Computed values

CoCu2 (space group Fm-3m), Ru substituting for Co, 25% Ru by PBEsol => near-Fermi-level density of states (DOS, window half-width ≈ 0.4 eV) 1.237 states/eV per atom, spin polarization near EF -65.20 %, total spin magnetic moment of the cell 6.031 μB, largest local magnetic moment (spin contribution) 1.450 μB
TaMoS2Se2 (space group P-6m2), Fe atom occupying a Ta lattice site (Fe_Ta), 1 in 4 by rev-vdW-DF2 => near-Fermi-level density of states (DOS, window half-width ≈ 0.4 eV) 0.282 states/eV per atom
Sr4Bi3 (space group I-43d) by SCAN (remark: doubtful) => near-Fermi-level density of states (DOS, window half-width ≈ 0.4 eV) 0.512 states/eV per atom
Na4CaCS (space group P-6m2) by r²SCAN+rVV10 => near-Fermi-level density of states (DOS, window half-width ≈ 0.4 eV) 0.106 states/eV per atom
face-centered cubic copper, Ag on a lattice site (Ag_Cu), 1 in 27 by PBE (remark: doubtful) => near-Fermi-level density of states (DOS, window half-width ≈ 0.4 eV) 0.295 states/eV per atom
Ge2InSbTe5 (space group P3m1), neutral Sb vacancy, 36-atom cell by rVV10 (remark: doubtful) => near-Fermi-level density of states (DOS, window half-width ≈ 0.4 eV) 0.357 states/eV per atom
Ni2TlS2 (space group I4/mmm) by r2SCAN => near-Fermi-level density of states (DOS, window half-width ≈ 0.4 eV) 0.877 states/eV per atom
TiMoTe4 (space group P-6m2) by LDA => near-Fermi-level density of states (DOS, window half-width ≈ 0.4 eV) 0.430 states/eV per atom
HfTiN2 (space group P4/mmm) by LDA => near-Fermi-level density of states (DOS, window half-width ≈ 0.4 eV) 0.400 states/eV per atom
WMo3N4 (space group P-3m1), neutral W antisite on the Mo site (W_Mo) (site 1 of 2), 32-atom cell by LDA => near-Fermi-level density of states (DOS, window half-width ≈ 0.4 eV) 0.400 states/eV per atom
β-tin silicon, Pb on a lattice site (Pb_Si), 1 in 32 by PBEsol => near-Fermi-level density of states (DOS, window half-width ≈ 0.4 eV) 0.354 states/eV per atom
TbLaCo4 (space group F-43m), Y atom occupying a Tb lattice site (Y_Tb), 1 in 4 by PBEsol => near-Fermi-level density of states (DOS, window half-width ≈ 0.4 eV) 1.961 states/eV per atom, spin polarization near EF -59.08 %, total spin magnetic moment of the cell 26.41 μB, largest local magnetic moment (spin contribution) 5.845 μB